{"formula": "half-Heusler BiLaPt", "xc": "rev-vdW-DF2", "calculated density [g cm⁻³]": 10.85, "decomposition energy (negative if stable) [meV per atom]": -41, "density of states at the Fermi energy [per eV per atom]": 0.01}